Compound; Symmetry; Case; Method; Remark; Result
intermetallic RhZn(110); Pm-3m; film 10.5 angstroms in thickness; DFT (r2SCAN); -; specific surface energy 1.90 J m-2
Ag2TeI6; R-3; -; HSE06+D3; -; "elastic stiffness coefficient c44 3.19 GPa; isotropic Poisson ratio (VRH) 0.292"
cesium thallium ruthenium fluoride (Cs2TlRuF6); Fm-3m; -; DFT (r2SCAN); -; largest single-site spin moment (m_max) 0.713 Bohr magnetons
intermetallic Ti2Al3; -; (100) thin film, roughly 8 Å in thickness, corresponding to a {110} face of the cubic parent; EV93; -; electronic DOS in a window of about ±0.2 eV centered on the Fermi energy 0.760 states/eV per atom
Ca2HfO4; Pbam; (100) surface, 11.4 Å film; mTASK; -; VBM depth below vacuum 5.43 eV
GaAl6P4As3; R3m; neutral hydrogen interstitial (H_i), supercell of 42 atoms; M08-SO; -; theoretical E_LUMO − E_HOMO 0.000 eV
intermetallic URhAl; P-62m; iridium-on-rhodium substitution (Ir_Rh) (next to 6 Al and 3 U), 1 in every 9 substituted; MACE-MPA-0 (machine-learned potential); -; energy of substitution -0.24 eV
La2Pt2Au; P4/mbm; (100) surface, 11.5 Å film; DFT (PBEsol); doubtful; electronic DOS in a window of about ±0.2 eV centered on the Fermi energy 0.650 states/eV per atom
Fe4Co3; -; (001) film, about 10 Å thick ({100} on the underlying cubic axes); hybrid DFT (HSE06); -; total magnetic moment per atom 2.69 μB per atom
intermetallic Ca3La2; R-3m; -; HSE12s; -; electronic DOS in a window of about ±0.4 eV centered on the Fermi energy 1.065 states/eV per atom
Sc4Sb3Se; Pmm2; -; DFT (PBEsol); -; electronic DOS in a window of about ±0.4 eV centered on the Fermi energy 0.402 states/eV per atom
tantalum tungsten nitride (TaW4N5); P-6m2; neutral nitrogen vacancy (V_N) (site 3 of 3), supercell of 40 atoms; v2-sregTM; -; electronic DOS in a window of about ±0.4 eV centered on the Fermi energy 0.410 states/eV per atom